First-principles data

| compound | space group | theory | result |
|---|---|---|---|
| chalcopyrite CuGaTe$_{2}$ | - | r²SCAN+rVV10 | second-order elastic constant C$_{33}$ 81.5 GPa; second-order elastic constant C$_{44}$ 38.0 GPa; second-order elastic constant C$_{66}$ 38.4 GPa |
| monoclinic Mo$_{2}$S$_{3}$ | P2$_{1}$/m | HSE06 | cell length a 6.066 Å; unit cell dimension b 3.182 Å; cell length c 8.651 Å; β 102.62 ° |